{"compound": "hydroxylated wurtzite ZnO(0001) with a bridging OH density of 5.6 × 10¹⁴ cm⁻²", "system": "surface Zn atom (bonded to 3 O, and to O of the adsorbate; 1.2 Å below the adsorbate-free surface's top heavy atom) beside the adsorbed product of the step O-H* + AlMe2(OiPr) → O-AlMe(OiPr)* + CH4, surface coverage 0.92 nm⁻²", "method": "r2SCAN ΔSCF on r2SCAN+rVV10 geometries", "remark": "its lab check passed, but had no case like this; the slab has an unscreened polarization field; the product may have lower forms", "final-state (screening) contribution to the Zn 2p3/2 binding energy shift from the substrate line [eV]": 0.18}